Simulation summary

BaAs (P63/mmc) by SCAN => N(E) within ~0.2 eV of EF 0.574 states/eV per atom, average vF 3.426 10⁵ m/s